Simulation summary

Crystal & Space group & Functional & Energy of mixing from InAl3O6 and InGa3O6 in the R3 structure [meV/atom] \\
\hline
InAl₂GaO₆ & R3, rhombohedral & DFT-r2SCAN & 11.35 \\